formula; system; theory; remark; etch product desorption energy [eV]
(0001) surface of fluorinated α-Al2O3, 10.2 F atoms/nm²; reaction Al(PMe3)* + 3 F* → Al vacancy + AlF3(PMe3)(g) at a top Al atom (originally bonded to 3 F and 3 O), with surface reconstruction, 1.37 nm² surface cell; HSE06-D3(BJ)//r2SCAN+rVV10; "not checked against measurements; a state may be metastable; the starting site has a lower form; the surface has many rebuilt forms, and lower ones may exist"; 5.12
chlorine-terminated m-HfO2(-111) with a Cl surface density of 9.2 nm⁻²; reaction Hf(en)* + 4 Cl* → Hf vacancy + HfCl4(en)(g) (en = ethylenediamine) at a top Hf atom (originally bonded to 4 O and 3 Cl), simulation cell with a 1.31 nm² cross-section parallel to the surface; rev-vdW-DF2//r2SCAN+rVV10; "not checked against measurements; includes the strain of a crowded layer; may include a rearrangement of the surface"; 1.43
AlF3 (amorphous); reaction AlCl* + 2 F* → Al vacancy + AlF2Cl(g) at a top Al atom (originally bonded to 5 F), simulation cell with a 1.39 nm² cross-section parallel to the surface; HSE06-D3(BJ)//r2SCAN+rVV10; "not checked against measurements; one site of one small amorphous model"; 3.85
NiCl2 (10-14); reaction Ni(dmae)2* → Ni vacancy + Ni(dmae)2(g) (dmae = 2-dimethylaminoethoxide) at a top Ni atom (originally bonded to 5 Cl), simulation cell with a 1.44 nm² cross-section parallel to the surface; HSE06-D3(BJ)//r2SCAN+rVV10; "not checked against measurements; another spin state is close in energy"; 4.10
pristine bixbyite In2O3(111) surface; reaction In(CF3COO)3* + 3 H* (on O) → In vacancy holding 3 H + In(CF3COO)3(g) at a top In atom (originally bonded to 5 O), simulation cell with a 1.78 nm² cross-section parallel to the surface; RPBE//r2SCAN+rVV10; "not checked against measurements; a state may be metastable"; 1.20
bare (10-10) surface of wurtzite ZnO; reaction ZnCl2(CO)* + 2 H* (on O) → Zn vacancy holding 2 H + ZnCl2(CO)(g) at a top Zn atom (originally bonded to 3 O), simulation cell with a 1.34 nm² cross-section parallel to the surface; HSE06-D3(BJ)//r2SCAN+rVV10; "not checked against measurements; a state may be metastable"; 3.16
ZrF4 (β polymorph), (100) surface; reaction Zr(CH3CN)* + 4 F* → Zr vacancy + ZrF4(CH3CN)(g) at a top Zr atom (originally bonded to 6 F), simulation cell with a 1.54 nm² cross-section parallel to the surface; r2SCAN+rVV10; not checked against measurements; 4.22
HfF4 (100); reaction Hf(CF3COO)3* + F* → Hf vacancy + HfF(CF3COO)3(g) at a top Hf atom (originally bonded to 6 F), simulation cell with a 1.52 nm² cross-section parallel to the surface; ωB97M-V//r2SCAN+rVV10; not checked against measurements; 5.43